Calculated properties

compound & space group & theory & remark & result \\
\hline
ZnSiSe$_{3}$ & R$\bar{3}$, No. 148 & HSE & - & min. optical phonon freq. at Γ (imag. as negative) 65.45 cm⁻¹ \\
Ge$_{4}$SeTe$_{3}$ & Cmmm, No. 65 & HLE17 & doubtful & conduction-band effective mass 0.09 mₑ \\
Ag$_{4}$HfY & Cmmm, No. 65 & GGA-PBEsol & - & intrinsic resistivity at 300 K 18.2 micro-ohm cm \\
Zn$_{6}$MgTe$_{7}$ & R3m, No. 160 & GGA-PBEsol & - & min. optical phonon freq. at Γ (imag. as negative) 20.26 cm⁻¹ \\